Relaxed structures from a DFT study of Ca on Ga's site next to Mg on Ga's site in GaN (P63mc)

They can include metastable forms and reference structures, such as a clean host or a free molecule. Learned potentials proposed many of the starting structures, and made any amorphous part.

A periodic cell (CaGa148MgN150, net moment 2 μB), relaxed in HSE06:
300
Lattice="15.9242 0 0 -7.9621 13.7908 0 0 0 15.534" pbc="T T T"
Ga 12.742 1.836 0
Ga 3.176 1.853 0.004
Ga 9.563 1.852 0.003
Ga -1.592 4.578 0.001
Ga 1.604 4.572 0.003
Ga 11.137 4.57 0.005
Ga -3.215 7.239 0.036
Ga 0.045 7.246 0.042
Ga 9.537 7.347 0.002
Ga 1.701 10.142 0.033
Ga 4.801 10.12 0.001
Ga 7.937 10.123 0.005
Ga -4.887 10.152 0.03
N 6.37 1.84 1.949
N -6.369 12.872 1.95
N -0.001 1.838 1.95
N 3.182 1.84 1.956
N 9.557 1.842 1.955
N 12.741 1.839 1.952
N -1.593 4.595 1.954
N 1.594 4.592 1.956
N 4.777 4.597 1.951
N 7.962 4.598 1.951
N 11.146 4.595 1.955
N -3.187 7.346 1.964
N 0.003 7.339 1.976
N 3.185 7.355 1.953
N 6.37 7.356 1.951
N 9.554 7.355 1.953
N -4.781 10.114 1.96
N 1.604 10.118 1.971
N 4.782 10.115 1.954
N 7.962 10.115 1.954
N -3.186 12.876 1.953
N 0.002 12.876 1.953
N 3.187 12.874 1.952
N 6.371 12.873 1.95
N -1.59 10.1 2.055
Ga 1.592 0.921 2.589
Ga 4.779 0.921 2.589
Ga 7.961 0.92 2.589
Ga 11.147 0.921 2.589
Ga 14.332 0.919 2.589
Ga 0.001 3.674 2.591
Ga 3.188 3.676 2.592
Ga 6.369 3.677 2.586
Ga 9.551 3.676 2.593
Ga 12.739 3.674 2.592
Ga -1.591 6.427 2.61
Ga 1.603 6.428 2.604
Ga 4.779 6.434 2.588
Ga 7.959 6.434 2.59
Ga 11.138 6.43 2.602
Ga -3.174 9.198 2.616
Ga -0.002 9.195 2.613
Ga 3.193 9.192 2.601
Ga 6.37 9.193 2.592
Ga 9.549 9.191 2.599
Ga -1.59 11.939 2.592
Ga -4.773 11.961 2.595
Ga 1.59 11.961 2.597
Ga 4.778 11.955 2.588
Ga 7.962 11.955 2.589
N 1.591 0.92 4.54
N 4.776 0.921 4.542
N 7.962 0.922 4.541
N 11.147 0.92 4.54
N 14.331 0.92 4.54
N -0.001 3.676 4.541
N 3.186 3.677 4.542
N 6.369 3.679 4.539
N 9.553 3.678 4.543
N 12.738 3.677 4.541
N 4.779 6.435 4.539
N 7.961 6.435 4.54
N 11.144 6.433 4.547
N 3.188 9.193 4.549
N 6.37 9.193 4.542
N 9.552 9.193 4.546
N -4.778 11.952 4.545
N 1.592 11.952 4.549
N 4.778 11.953 4.539
N 7.961 11.953 4.54
N -1.594 6.435 4.556
N 1.595 6.432 4.551
N -3.197 9.186 4.566
N 0.012 9.186 4.565
N -1.593 11.96 4.555
Ga -0.001 1.838 5.178
Ga 3.184 1.838 5.176
Ga 6.37 1.84 5.175
Ga 9.554 1.838 5.176
Ga 12.739 1.837 5.178
Ga -1.593 4.592 5.18
Ga 1.593 4.593 5.18
Ga 4.778 4.597 5.177
Ga 7.96 4.596 5.177
Ga 11.145 4.593 5.18
Ga -3.189 7.353 5.191
Ga 0.004 7.355 5.194
Ga 3.188 7.354 5.18
Ga 6.369 7.355 5.177
Ga 9.551 7.354 5.18
Ga -4.781 10.114 5.187
Ga -1.59 10.113 5.172
Ga 1.595 10.113 5.191
Ga 4.779 10.116 5.178
Ga 7.959 10.116 5.178
Ga -6.371 12.873 5.176
Ga -3.182 12.874 5.181
Ga -0.003 12.874 5.181
Ga 3.185 12.872 5.176
Ga 6.368 12.872 5.177
N -0.002 1.839 7.129
N 3.182 1.839 7.127
N 6.369 1.841 7.126
N 9.554 1.839 7.127
N 12.739 1.838 7.128
N -1.593 4.591 7.128
N 1.591 4.593 7.129
N 4.777 4.597 7.128
N 7.96 4.597 7.129
N 11.146 4.594 7.129
N -3.189 7.353 7.14
N 0 7.356 7.144
N 3.187 7.353 7.127
N 6.369 7.355 7.128
N 9.55 7.353 7.129
N -4.781 10.114 7.138
N -1.592 10.111 7.135
N 1.591 10.112 7.142
N 4.779 10.116 7.127
N 7.959 10.115 7.127
N -6.374 12.874 7.126
N -3.187 12.873 7.133
N -0.002 12.874 7.132
N 3.188 12.874 7.125
N 6.368 12.872 7.129
Ga 1.591 0.921 7.764
Ga 4.777 0.923 7.761
Ga 7.96 0.921 7.763
Ga 11.146 0.919 7.764
Ga 14.33 0.919 7.766
Ga -0.001 3.676 7.767
Ga 3.185 3.677 7.764
Ga 6.368 3.677 7.765
Ga 9.552 3.676 7.764
Ga 12.738 3.675 7.766
Ga -1.593 6.429 7.761
Ga 1.597 6.433 7.764
Ga 4.777 6.435 7.767
Ga 7.958 6.434 7.765
Ga 11.141 6.432 7.763
Ga -3.183 9.196 7.77
Ga -0.004 9.197 7.792
Ga 3.188 9.192 7.763
Ga 6.367 9.194 7.764
Ga 9.548 9.192 7.76
Ga -4.782 11.957 7.759
Ga -1.593 11.95 7.768
Ga 1.594 11.957 7.761
Ga 4.776 11.953 7.766
Ga 7.959 11.954 7.764
N 1.59 0.922 9.716
N 4.775 0.928 9.709
N 7.96 0.926 9.712
N 11.146 0.922 9.715
N 14.33 0.92 9.718
N -0.001 3.677 9.719
N 3.186 3.677 9.714
N 6.368 3.678 9.717
N 9.551 3.677 9.715
N 12.736 3.675 9.717
N -1.599 6.423 9.703
N 1.603 6.428 9.707
N 4.779 6.434 9.718
N 7.958 6.434 9.717
N 11.136 6.43 9.713
N -3.193 9.194 9.729
N 3.196 9.188 9.706
N 6.369 9.192 9.714
N 9.541 9.189 9.71
N -4.786 11.959 9.708
N -1.597 11.956 9.723
N 1.597 11.965 9.702
N 4.776 11.953 9.718
N 7.959 11.953 9.716
N -0.006 9.197 9.759
Ga 11.143 4.591 10.349
Ga -3.187 7.339 10.327
Ga 9.548 7.353 10.348
Ga -4.799 10.122 10.325
Ga 7.954 10.115 10.348
Ga -3.195 12.883 10.34
Ga 0.007 12.877 10.342
Ga -0.002 1.839 10.353
Ga 3.183 1.841 10.35
Ga 6.368 1.84 10.353
Ga 9.553 1.838 10.351
Ga 12.737 1.838 10.353
Ga -1.595 4.591 10.356
Ga 1.595 4.594 10.353
Ga 4.776 4.596 10.353
Ga 7.959 4.595 10.351
Ga 0.001 7.325 10.352
Ga 3.185 7.355 10.353
Ga 6.367 7.355 10.352
Ga -1.609 10.128 10.392
Ga 1.62 10.13 10.352
Ga 4.778 10.114 10.353
Ga -6.376 12.876 10.352
Ga 3.184 12.875 10.357
Ga 6.366 12.873 10.354
N -0.003 1.837 12.306
N 3.178 1.843 12.301
N 6.369 1.841 12.306
N 9.556 1.844 12.302
N 12.739 1.839 12.306
N -1.606 4.575 12.31
N 1.603 4.572 12.303
N 4.779 4.596 12.306
N 7.961 4.597 12.305
N 11.141 4.589 12.303
N 0.002 7.237 12.267
N -3.195 7.325 12.282
N 3.187 7.354 12.307
N 6.37 7.354 12.306
N 9.549 7.353 12.305
N -4.836 10.127 12.277
N 4.803 10.117 12.303
N 7.952 10.118 12.301
N 1.697 10.172 12.265
N -6.38 12.877 12.306
N -3.221 12.907 12.282
N 0.015 12.886 12.286
N 3.198 12.894 12.308
N 6.37 12.875 12.307
N -1.686 10.164 12.367
Ga -3.255 9.178 12.811
Mg 0.04 9.175 12.779
Ga 1.59 0.925 12.938
Ga 4.767 0.936 12.942
Ga 7.966 0.924 12.941
Ga 11.148 0.927 12.941
Ga 14.33 0.921 12.939
Ga 0.001 3.676 12.935
Ga 3.189 3.674 12.94
Ga 6.369 3.678 12.941
Ga 9.549 3.675 12.938
Ga 12.733 3.67 12.941
Ga -1.581 6.421 12.923
Ga 1.59 6.416 12.924
Ga 4.775 6.435 12.939
Ga 7.956 6.431 12.939
Ga 11.136 6.422 12.926
Ga 3.199 9.207 12.925
Ga 6.371 9.193 12.938
Ga 9.527 9.192 12.929
Ga -4.784 11.963 12.929
Ga -1.612 12.028 12.917
Ga 1.606 11.953 12.93
Ga 4.776 11.954 12.937
Ga 7.957 11.955 12.939
N -3.521 8.998 14.774
N 0.313 9.009 14.848
N -1.594 12.181 14.826
N 1.589 0.925 14.895
N 11.15 0.928 14.898
N 14.331 0.921 14.895
N 4.756 0.967 14.894
N 7.983 0.966 14.893
N 0.001 3.676 14.895
N 3.19 3.68 14.894
N 6.37 3.685 14.894
N 9.551 3.684 14.893
N 12.737 3.676 14.898
N -1.592 6.436 14.9
N 1.627 6.397 14.891
N 4.785 6.432 14.895
N 7.957 6.433 14.894
N 11.115 6.406 14.887
N 3.234 9.185 14.891
N 6.374 9.189 14.894
N 9.513 9.183 14.889
N -4.774 11.957 14.893
N 1.593 11.959 14.9
N 4.779 11.956 14.896
N 7.961 11.955 14.896
Ca -1.595 10.054 15.33
Ga -0.003 1.837 15.531
Ga 6.37 1.847 15.526
Ga 4.78 4.597 15.531
Ga 7.958 4.596 15.532
Ga 3.199 7.349 15.531
Ga 6.368 7.353 15.532
Ga -6.375 12.884 15.531
Ga -3.185 12.926 15.531
Ga 0.005 12.921 15.528
Ga 3.188 12.882 15.532
Ga 6.368 12.877 15.531

A periodic cell (CaGa148MgN150, charge -1, net moment 1 μB), relaxed in HSE06:
300
Lattice="15.9242 0 0 -7.9621 13.7908 0 0 0 15.534" pbc="T T T"
Ga 3.174 1.849 0.003
Ga 12.741 1.838 0
Ga 9.563 1.855 0.003
Ga 1.601 4.57 0.002
Ga 11.137 4.581 0.003
Ga 0.034 7.241 0.033
Ga 1.708 10.14 0.033
Ga 4.805 10.119 0.002
Ga 7.947 10.117 0.003
N -0.002 1.838 1.952
N 3.181 1.841 1.957
N 6.369 1.84 1.95
N 9.558 1.843 1.958
N 12.741 1.838 1.954
N -1.594 4.594 1.954
N 1.593 4.592 1.956
N 4.777 4.597 1.953
N 7.962 4.597 1.953
N 11.145 4.592 1.958
N -3.19 7.348 1.954
N 0.003 7.34 1.973
N 3.185 7.355 1.954
N 6.369 7.356 1.953
N 9.553 7.355 1.95
N -4.782 10.112 1.952
N 1.607 10.118 1.973
N 4.782 10.115 1.957
N 7.958 10.116 1.957
N -6.371 12.872 1.951
N -3.186 12.876 1.952
N 0.003 12.879 1.954
N 3.186 12.874 1.954
N 6.369 12.873 1.952
N -1.58 10.106 2.106
Ga 1.591 0.918 2.587
Ga 4.777 0.917 2.586
Ga 7.961 0.921 2.588
Ga 11.147 0.921 2.589
Ga 14.332 0.919 2.589
Ga -0.002 3.676 2.588
Ga 3.187 3.675 2.592
Ga 6.37 3.676 2.586
Ga 9.553 3.678 2.592
Ga 12.738 3.676 2.589
Ga -1.603 6.435 2.596
Ga 1.599 6.428 2.601
Ga 4.779 6.434 2.587
Ga 7.963 6.436 2.586
Ga 11.145 6.435 2.588
Ga -3.178 9.197 2.6
Ga 0.002 9.193 2.623
Ga 3.194 9.192 2.601
Ga 6.373 9.193 2.592
Ga 9.557 9.195 2.586
Ga -4.773 11.949 2.581
Ga -1.592 11.944 2.6
Ga 1.588 11.961 2.596
Ga 4.778 11.954 2.588
Ga 7.963 11.954 2.587
N 1.591 0.92 4.54
N 4.776 0.923 4.541
N 7.963 0.924 4.542
N 11.148 0.921 4.542
N 14.331 0.919 4.542
N 0 3.676 4.541
N 3.186 3.678 4.543
N 6.369 3.679 4.54
N 9.553 3.678 4.544
N 12.739 3.676 4.542
N -1.593 6.435 4.55
N 4.779 6.435 4.54
N 7.961 6.435 4.54
N 11.144 6.432 4.542
N 6.37 9.193 4.543
N 9.551 9.193 4.541
N -4.778 11.952 4.54
N 1.593 11.953 4.55
N 4.778 11.953 4.541
N 7.961 11.953 4.54
N 1.596 6.431 4.55
N -3.198 9.185 4.564
N 0.019 9.183 4.575
N 3.191 9.193 4.55
N -1.592 11.968 4.564
Ga 0 1.838 5.178
Ga 3.184 1.838 5.175
Ga 6.369 1.839 5.175
Ga 9.554 1.84 5.177
Ga 12.739 1.839 5.178
Ga -1.593 4.596 5.177
Ga 1.593 4.592 5.179
Ga 4.778 4.597 5.177
Ga 7.961 4.598 5.177
Ga 11.146 4.597 5.177
Ga -3.19 7.354 5.184
Ga 0.002 7.352 5.194
Ga 3.188 7.353 5.18
Ga 6.37 7.354 5.177
Ga 9.553 7.355 5.175
Ga -4.78 10.113 5.181
Ga -1.592 10.113 5.162
Ga 1.597 10.113 5.194
Ga 4.781 10.115 5.179
Ga 7.962 10.114 5.175
Ga -6.369 12.871 5.173
Ga -3.186 12.874 5.181
Ga -0.002 12.876 5.184
Ga 3.186 12.873 5.177
Ga 6.37 12.872 5.178
N -0.001 1.839 7.13
N 3.182 1.839 7.127
N 6.369 1.842 7.126
N 9.555 1.84 7.128
N 12.739 1.839 7.129
N -1.593 4.592 7.126
N 1.592 4.593 7.128
N 4.778 4.597 7.129
N 7.961 4.597 7.129
N 11.146 4.595 7.128
N -3.188 7.352 7.134
N 0.001 7.354 7.144
N 3.189 7.353 7.127
N 6.37 7.355 7.129
N 9.552 7.354 7.126
N -4.781 10.114 7.132
N -1.591 10.112 7.128
N 1.594 10.113 7.144
N 4.78 10.116 7.128
N 7.96 10.115 7.127
N -6.374 12.873 7.125
N -3.188 12.874 7.132
N 0 12.875 7.134
N 3.189 12.874 7.126
N 6.369 12.872 7.13
Ga 1.592 0.919 7.765
Ga 4.777 0.922 7.762
Ga 7.961 0.922 7.765
Ga 11.147 0.92 7.766
Ga 14.331 0.92 7.767
Ga -0.001 3.677 7.768
Ga 3.185 3.677 7.765
Ga 6.369 3.677 7.767
Ga 9.554 3.678 7.765
Ga 12.739 3.677 7.766
Ga -1.596 6.431 7.763
Ga 1.596 6.433 7.765
Ga 4.778 6.435 7.768
Ga 7.962 6.436 7.767
Ga 11.144 6.435 7.765
Ga -3.182 9.196 7.767
Ga -0.006 9.197 7.79
Ga 3.189 9.192 7.765
Ga 6.37 9.194 7.765
Ga 9.552 9.193 7.762
Ga -1.593 11.948 7.767
Ga -4.781 11.954 7.762
Ga 1.595 11.957 7.763
Ga 4.777 11.953 7.768
Ga 7.962 11.953 7.765
N 1.59 0.921 9.716
N 4.776 0.929 9.709
N 7.961 0.928 9.713
N 11.147 0.923 9.716
N 14.331 0.92 9.719
N -0.001 3.677 9.719
N 3.187 3.676 9.715
N 6.37 3.679 9.718
N 9.553 3.678 9.716
N 12.737 3.675 9.716
N -1.601 6.424 9.702
N 1.605 6.426 9.706
N 4.78 6.434 9.719
N 7.961 6.435 9.718
N 11.139 6.432 9.713
N -3.191 9.194 9.717
N 3.199 9.187 9.706
N 6.372 9.192 9.715
N 9.546 9.19 9.709
N -4.785 11.957 9.707
N -1.596 11.957 9.717
N 1.598 11.965 9.702
N 4.777 11.953 9.719
N 7.96 11.953 9.716
N -0.004 9.196 9.752
Ga -3.186 7.349 10.344
Ga -4.788 10.117 10.343
Ga -3.193 12.879 10.343
Ga 0.004 12.875 10.344
Ga -0.001 1.839 10.356
Ga 3.184 1.84 10.353
Ga 6.368 1.839 10.356
Ga 9.554 1.84 10.354
Ga 12.738 1.84 10.356
Ga -1.596 4.596 10.359
Ga 1.594 4.594 10.356
Ga 4.777 4.596 10.355
Ga 7.962 4.597 10.354
Ga 11.145 4.597 10.354
Ga -0.001 7.326 10.351
Ga 3.185 7.355 10.355
Ga 6.37 7.355 10.355
Ga 9.554 7.356 10.355
Ga -1.614 10.126 10.401
Ga 1.617 10.128 10.351
Ga 4.781 10.113 10.356
Ga 7.961 10.113 10.353
Ga -6.372 12.872 10.356
Ga 3.184 12.875 10.359
Ga 6.368 12.871 10.356
N -0.003 1.837 12.308
N 3.179 1.842 12.303
N 6.369 1.842 12.307
N 9.557 1.846 12.304
N 12.739 1.839 12.307
N -1.605 4.574 12.31
N 1.604 4.57 12.304
N 4.779 4.596 12.308
N 7.961 4.597 12.306
N 11.142 4.591 12.303
N 0.003 7.233 12.261
N -3.191 7.332 12.284
N 3.189 7.353 12.308
N 6.371 7.354 12.308
N 9.551 7.354 12.307
N -4.826 10.126 12.279
N 4.806 10.116 12.304
N 7.956 10.117 12.303
N -1.682 10.165 12.346
N 1.7 10.172 12.261
N -6.379 12.877 12.306
N -3.221 12.907 12.279
N 0.017 12.888 12.284
N 3.199 12.894 12.31
N 6.37 12.875 12.308
Mg 0.034 9.174 12.776
Ga 1.591 0.921 12.942
Ga 4.769 0.93 12.946
Ga 7.966 0.922 12.943
Ga 11.147 0.927 12.943
Ga 14.33 0.92 12.941
Ga -0.002 3.677 12.939
Ga 3.189 3.672 12.942
Ga 6.371 3.677 12.944
Ga 9.553 3.678 12.943
Ga 12.733 3.673 12.943
Ga -1.587 6.427 12.928
Ga 1.587 6.417 12.925
Ga 4.777 6.436 12.942
Ga 7.962 6.434 12.944
Ga 11.146 6.431 12.943
Ga -3.247 9.181 12.917
Ga 3.199 9.207 12.925
Ga 6.377 9.193 12.942
Ga 9.541 9.196 12.946
Ga -4.78 11.954 12.935
Ga -1.613 12.012 12.917
Ga 1.602 11.951 12.928
Ga 4.777 11.953 12.939
Ga 7.96 11.952 12.942
N 0.352 8.99 14.829
N -3.4 9.071 14.816
N -1.594 12.2 14.816
N 1.586 0.923 14.898
N 11.15 0.926 14.899
N 14.33 0.921 14.896
N 4.753 0.968 14.897
N 7.986 0.971 14.894
N -0.003 3.676 14.898
N 3.189 3.679 14.897
N 6.37 3.685 14.897
N 9.551 3.68 14.896
N 12.735 3.671 14.899
N -1.598 6.434 14.9
N 1.629 6.393 14.891
N 4.785 6.431 14.897
N 7.956 6.432 14.897
N 11.114 6.389 14.894
N 3.24 9.183 14.891
N 6.37 9.19 14.897
N 9.5 9.191 14.896
N -4.781 11.954 14.893
N 1.591 11.958 14.9
N 4.777 11.956 14.898
N 7.956 11.955 14.898
Ca -1.518 10.07 15.381
Ga -0.004 1.837 15.531
Ga 6.368 1.843 15.525
Ga -1.601 4.591 15.532
Ga 4.78 4.595 15.532
Ga 7.961 4.597 15.531
Ga -3.234 7.33 15.523
Ga 3.198 7.347 15.531
Ga 6.372 7.354 15.531
Ga 9.549 7.354 15.525
Ga -4.815 10.097 15.522
Ga -6.368 12.87 15.528
Ga -3.19 12.912 15.522
Ga -0.002 12.926 15.524
Ga 3.185 12.882 15.532
Ga 6.369 12.876 15.531

A periodic cell (CaGa148MgN150, charge -2), relaxed in HSE06:
300
Lattice="15.9242 0 0 -7.9621 13.7908 0 0 0 15.534" pbc="T T T"
Ga 6.38 1.836 0.002
Ga 9.553 1.837 0.001
Ga 4.773 4.599 0.001
Ga 7.962 4.597 0.001
Ga 11.153 4.593 0.001
Ga -3.185 7.356 0.001
Ga 3.188 7.358 0.002
Ga 6.369 7.355 0
Ga 9.554 7.354 0.001
Ga -4.77 10.105 0.002
Ga -1.592 10.111 -0.001
Ga 4.776 10.108 0.002
Ga 7.958 10.115 0.001
Ga 0.002 12.871 -0.001
N -0.227 1.969 1.931
N 3.435 1.982 1.854
N -6.369 12.583 1.854
N -3.184 12.87 1.949
N 6.433 1.842 1.952
N 9.551 1.841 1.954
N 12.672 1.841 1.952
N 1.593 4.603 1.954
N 4.811 4.649 1.95
N 7.968 4.601 1.953
N 11.139 4.601 1.954
N -1.629 4.654 1.952
N 9.554 7.347 1.953
N -3.189 7.356 1.954
N 0.001 7.362 1.954
N 3.185 7.363 1.957
N 6.372 7.353 1.952
N -4.749 10.056 1.952
N -1.587 10.111 1.954
N 1.592 10.113 1.952
N 4.77 10.108 1.957
N 7.934 10.057 1.95
N 0.003 12.867 1.954
N 3.178 12.866 1.954
N 6.364 12.866 1.954
Ca 1.596 0.917 2.504
Ga 4.823 0.943 2.572
Ga 7.981 0.916 2.593
Ga 11.129 0.917 2.59
Ga 14.298 0.952 2.579
Ga -0.046 3.689 2.579
Ga 3.221 3.707 2.569
Ga 6.372 3.68 2.578
Ga 9.556 3.677 2.585
Ga 12.742 3.675 2.575
Ga 1.591 6.429 2.584
Ga 7.961 6.435 2.586
Ga 11.148 6.434 2.585
Ga -1.599 6.451 2.59
Ga 4.783 6.454 2.591
Ga -3.172 9.178 2.593
Ga 0.003 9.194 2.587
Ga 3.181 9.195 2.589
Ga 6.356 9.179 2.591
Ga 9.553 9.19 2.578
Ga -4.776 11.9 2.572
Ga 1.593 11.948 2.587
Ga 7.954 11.905 2.569
Ga -1.597 11.954 2.583
Ga 4.782 11.955 2.584
N 4.783 0.921 4.541
N 7.965 0.916 4.548
N 11.136 0.916 4.549
N 3.189 3.684 4.541
N 6.37 3.678 4.54
N 9.553 3.677 4.543
N 12.737 3.679 4.541
N -1.596 6.446 4.549
N 1.593 6.441 4.544
N 4.778 6.442 4.548
N 7.961 6.436 4.543
N 11.146 6.437 4.543
N -3.181 9.192 4.548
N 0 9.196 4.543
N 3.182 9.195 4.545
N 6.364 9.189 4.548
N 9.554 9.192 4.54
N -4.776 11.945 4.541
N 1.59 11.95 4.543
N 4.772 11.948 4.544
N 7.958 11.945 4.541
N -1.593 11.951 4.541
N 14.311 0.914 4.56
N -0.006 3.697 4.56
N 1.592 0.919 4.764
Ga -0.009 1.843 5.188
Ga 3.183 1.841 5.203
Ga 6.368 1.838 5.174
Ga 9.553 1.839 5.18
Ga 12.736 1.837 5.177
Ga -1.593 4.6 5.177
Ga 1.59 4.593 5.172
Ga 4.774 4.597 5.173
Ga 7.961 4.596 5.173
Ga 11.149 4.595 5.172
Ga -3.186 7.356 5.18
Ga 0 7.355 5.175
Ga 3.182 7.355 5.176
Ga 6.369 7.355 5.18
Ga 9.554 7.356 5.173
Ga -4.778 10.114 5.174
Ga -1.593 10.115 5.176
Ga 1.591 10.113 5.178
Ga 4.775 10.114 5.176
Ga 7.96 10.115 5.173
Ga -6.373 12.871 5.203
Ga -3.193 12.875 5.168
Ga -0.002 12.87 5.176
Ga 3.185 12.87 5.175
Ga 6.372 12.874 5.172
N 6.375 1.839 7.131
N 9.552 1.84 7.133
N 12.73 1.84 7.136
N -1.599 4.604 7.136
N 1.594 4.599 7.135
N 4.781 4.602 7.13
N 7.963 4.598 7.129
N 11.143 4.598 7.128
N -3.188 7.355 7.133
N -0.001 7.358 7.131
N 3.185 7.357 7.131
N 6.371 7.354 7.134
N 9.554 7.353 7.129
N -4.776 10.108 7.131
N -1.591 10.113 7.131
N 1.592 10.113 7.132
N 4.775 10.111 7.131
N 7.959 10.106 7.13
N -3.185 12.871 7.13
N 0 12.87 7.131
N 3.182 12.87 7.131
N 6.368 12.868 7.135
N -0.023 1.852 7.16
N 3.206 1.851 7.165
N -6.37 12.845 7.165
Ga 1.588 0.921 7.734
Ga 4.782 0.92 7.773
Ga 7.962 0.919 7.765
Ga 11.145 0.919 7.765
Ga 14.327 0.921 7.772
Ga -0.005 3.68 7.772
Ga 3.188 3.683 7.774
Ga 6.369 3.678 7.763
Ga 9.554 3.678 7.765
Ga 12.737 3.678 7.763
Ga -1.594 6.437 7.766
Ga 1.592 6.435 7.763
Ga 4.777 6.436 7.765
Ga 7.962 6.435 7.766
Ga 11.145 6.435 7.765
Ga -3.185 9.193 7.765
Ga 0 9.193 7.767
Ga 3.184 9.194 7.767
Ga 6.368 9.193 7.765
Ga 9.553 9.193 7.763
Ga -4.776 11.947 7.773
Ga 7.959 11.946 7.774
Ga -1.595 11.953 7.763
Ga 1.592 11.952 7.767
Ga 4.777 11.952 7.763
N 1.591 0.919 9.707
N 4.783 0.917 9.724
N 7.964 0.918 9.717
N 11.143 0.917 9.716
N 14.328 0.918 9.725
N -0.002 3.68 9.725
N 3.188 3.683 9.723
N 6.372 3.679 9.715
N 9.554 3.678 9.718
N 12.735 3.68 9.713
N -1.593 6.44 9.716
N 1.592 6.442 9.714
N 4.777 6.438 9.717
N 7.962 6.435 9.719
N 11.146 6.435 9.718
N -3.183 9.192 9.717
N 0.001 9.194 9.72
N 3.184 9.194 9.719
N 6.368 9.192 9.717
N 9.554 9.19 9.715
N -4.772 11.947 9.724
N -1.588 11.949 9.715
N 4.771 11.948 9.714
N 7.959 11.946 9.723
N 1.592 11.951 9.72
Ga 0.005 1.835 10.368
Ga 3.179 1.836 10.351
Ga 6.372 1.84 10.354
Ga 9.555 1.838 10.356
Ga 12.737 1.84 10.353
Ga -1.595 4.597 10.353
Ga 1.592 4.6 10.351
Ga 4.779 4.597 10.355
Ga 7.962 4.596 10.357
Ga 11.148 4.596 10.358
Ga -3.184 7.354 10.356
Ga 0 7.354 10.357
Ga 3.184 7.354 10.356
Ga 6.369 7.355 10.355
Ga 9.555 7.354 10.357
Ga -4.777 10.11 10.354
Ga -1.592 10.113 10.356
Ga 1.592 10.113 10.357
Ga 4.777 10.114 10.356
Ga 7.962 10.111 10.355
Ga -6.37 12.877 10.351
Ga -3.182 12.869 10.353
Ga 0 12.871 10.356
Ga 3.186 12.871 10.357
Ga 6.366 12.869 10.351
N 0.004 1.836 12.321
N 3.191 1.839 12.299
N 6.379 1.843 12.299
N 9.554 1.839 12.304
N 12.727 1.845 12.292
N -1.604 4.603 12.292
N 1.599 4.608 12.287
N 4.786 4.601 12.301
N 7.964 4.597 12.308
N 11.145 4.598 12.308
N -3.186 7.354 12.304
N 0 7.355 12.307
N 3.186 7.357 12.305
N 6.371 7.354 12.305
N 9.555 7.353 12.308
N -4.776 10.102 12.299
N -1.591 10.111 12.306
N 1.593 10.112 12.308
N 4.776 10.11 12.305
N 7.962 10.103 12.301
N -6.368 12.865 12.299
N -3.177 12.866 12.296
N 0.002 12.87 12.306
N 3.185 12.87 12.307
N 6.363 12.859 12.287
Ga 4.784 0.917 12.932
Ga 7.964 0.92 12.945
Ga 11.149 0.921 12.949
Ga 14.316 0.909 12.947
Ga 0.001 3.695 12.947
Ga 3.182 3.682 12.931
Ga 6.369 3.677 12.947
Ga 9.556 3.676 12.947
Ga 12.743 3.675 12.949
Ga -1.593 6.432 12.949
Ga 4.777 6.435 12.945
Ga 7.962 6.435 12.946
Ga 11.148 6.434 12.947
Ga -3.185 9.191 12.945
Ga 0 9.191 12.947
Ga 3.186 9.192 12.947
Ga 6.37 9.193 12.945
Ga 9.555 9.194 12.947
Ga -4.773 11.946 12.932
Ga -1.592 11.951 12.947
Ga 1.594 11.952 12.947
Ga 7.956 11.951 12.931
Ga 1.605 0.911 12.99
Ga 1.594 6.432 12.951
Ga 4.78 11.952 12.951
N 14.231 0.861 14.845
N 0 3.793 14.845
N 1.681 0.868 14.916
N 4.826 0.906 14.865
N 7.969 0.916 14.893
N 11.122 0.917 14.894
N 3.19 3.703 14.866
N 6.373 3.679 14.898
N 9.553 3.679 14.898
N 12.738 3.678 14.897
N 4.781 6.442 14.893
N 7.962 6.435 14.897
N 11.145 6.435 14.898
N -1.603 6.458 14.894
N 1.604 6.459 14.898
N -3.179 9.188 14.893
N 0.002 9.196 14.897
N 3.184 9.194 14.897
N 6.366 9.187 14.893
N 9.554 9.19 14.898
N -4.742 11.915 14.865
N -1.584 11.946 14.897
N 1.591 11.949 14.897
N 4.762 11.929 14.898
N 7.942 11.933 14.866
Ga 12.741 1.822 15.532
Mg -0.039 1.86 15.484
Ga 3.234 1.85 15.503
Ga -1.578 4.603 15.532
Ga 1.581 4.598 15.524
Ga 0 7.351 15.531
Ga 1.593 10.112 15.532
Ga -6.355 12.822 15.503
Ga -3.187 12.872 15.523
Ga 3.187 12.872 15.531
Ga 6.362 12.88 15.524
